Computed values

With r2SCAN + harmonic transition-state theory, we obtain for trivalent Si center back-bonded to two Si atoms and one O atom near the Si(001)/HfO₂ interface (0.4 Å into the Si from interface 1, the upper (001) face of Si against HfO2, total charge 0, reaction: Si-H → bare Si + H in a nearby bond) (remark: one path at one site in one model; the products have a lower arrangement; only H's modes are counted, with one too many at the saddle; no tunnelling; the same calculation in HSE06 missed its lab check) a ratio of reverse rate constants for H and D, kr(H)/kr(D), at 125 °C of 1.1 and a ratio of reverse rate constants for H and D, kr(H)/kr(D), at 400 °C of 1.0.
Calculations on the second intermediate in the aqueous cleavage of the Si-H bond of Si(OH)3-H by water (helped by NH3) (3 further explicit waters, etchant at 1 mol/L, associative path; at this point: with the bond broken and a new group on the center) with B3LYP-D4/C-PCM yield a Si-H bond distance (bond to the leaving group) of 3.418 angstrom.